DFT results

cleavage of the Si-O bond of Si(CH₃)₂-O by HF₂⁻ in aqueous solution, ring Si(CH₃)₂O(SiH₂O)₂ (cluster model of a low-k organosilicate), 1 M etchant, 3 more waters treated explicitly, associative channel | B3LYP-D4/C-PCM (remark: this method missed its lab check) | ΔG at 25 °C from the lower to the upper of the two points defining the ωB97M-V barrier 89.8 kJ mol⁻¹
aqueous-phase Si–Si bond scission by water (aided by NH₃) in the SiH₂F-SiH₃ cluster model of Si, 1 M etchant, 3 more waters treated explicitly, associative channel | B3LYP-D4/C-PCM (remark: this method missed its lab check) | ΔG at 25 °C from the lower to the upper of the two points defining the ωB97M-V barrier 41.3 kJ mol⁻¹
B–O bond scission via acidic hydrolysis with H₃O⁺(aq) in the B(OH)₂–OSi(OH)₃ cluster model of borosilicate glass, 1 M etchant, 4 more waters treated explicitly, associative channel | B3LYP-D4/C-PCM (remark: this method missed its lab check; probably too high, as the hydronium must stay beside the bond) | ΔG at 25 °C from the lower to the upper of the two points defining the ωB97M-V barrier 55.9 kJ mol⁻¹
HO₂⁻-driven oxidation in aqueous medium of the Ge–Si bond in a cluster mimicking SiGe beneath a native oxide film (Ge(OSiH₃)₃-SiH₃), 3 extra explicit H2O, [etchant] = 1 M, multistep oxidation pathway | B3LYP-D4/C-PCM (remark: this method missed its lab check; another path, with a much lower barrier, may be taken instead; ωB97M-V's barriers for Ge and SiGe are far above those from measured etch rates) | ΔG at 25 °C from the lower to the upper of the two points defining the ωB97M-V barrier 49.5 kJ mol⁻¹
Hf–N bond cleavage in Hf(OH)₃-NHHf(OH)₃ (a cluster model of an oxidized hafnium nitride surface) by H₃PO₄ in aqueous solution, 3 additional explicit waters, etchant concentration 1 mol/L, via initial coordination of the entering group to the metal | B3LYP-D4/C-PCM (remark: this method missed its lab check; another path, with a much lower barrier, may be taken instead; rough, as its top isn't a saddle; the metal has fewer neighbors than in many solids, so may react far more easily than its film; the metal may hold too few waters; ωB97M-V's barriers on metals are below measured ones; forms with a further bridge, which can be much lower, were left out) | ΔG at 25 °C from the lower to the upper of the two points defining the ωB97M-V barrier 61.8 kJ mol⁻¹
Si-O bond-breaking step in the wet etch of Si(CH₃)(OH)₂-OSi(OH)₃ (low-k organosilicate glass cluster model) by aqueous HF with H₃PO₄, 1 M pre-complexed etchant, +3 explicit H2O, associative route | B3LYP-D4/C-PCM (remark: this method missed its lab check) | ΔG at 25 °C from the lower to the upper of the two points defining the ωB97M-V barrier 53.3 kJ mol⁻¹
wet chemical oxidation of the Si-Ge bond in SiGe (cluster model Si(GeH₃)₃-GeH₃) by ClO⁻ in water, extra explicit H2O: 3, etchant: 1 mol/L, mechanism: one-step oxidation | B3LYP-D4/C-PCM (remark: this method missed its lab check; only the oxidant's O transfer was searched, and its Cl transfer may be much faster; ωB97M-V's barriers for Ge and SiGe are far above those from measured etch rates) | ΔG at 25 °C from the lower to the upper of the two points defining the ωB97M-V barrier 68.5 kJ mol⁻¹
aqueous Si-C hydrolysis of low-k OSG (cluster model Si(OH)₃-CH₃), neat H₂O, direct path not via an adduct, 2 added explicit H₂O | B3LYP-D4/C-PCM (remark: this method missed its lab check) | ΔG at 25 °C from the lower to the upper of the two points defining the ωB97M-V barrier 228.9 kJ mol⁻¹
cleavage of the Si–Cl bond in the Si(SiH₃)₃–Cl cluster model of halogen-etched silicon by OH⁻ in aqueous solution, 3 extra explicit H2O, [etchant] = 1 M, direct route, no adduct | B3LYP-D4/C-PCM (remark: this method missed its lab check) | ΔG at 25 °C from the lower to the upper of the two points defining the ωB97M-V barrier 40.4 kJ mol⁻¹
Si–N bond cleavage in Si(CH₂SiH₃)(OH)₂-NHSiH₃ (SiCN cluster model) by HF₂⁻ and NH₄⁺ in aqueous solution, 1 M pre-complexed etchant, +3 explicit H2O, associative route | B3LYP-D4/C-PCM (remark: this method missed its lab check; ωB97M-V's Si-N barriers are far below those from measured etch rates) | ΔG at 25 °C from the lower to the upper of the two points defining the ωB97M-V barrier 60.1 kJ mol⁻¹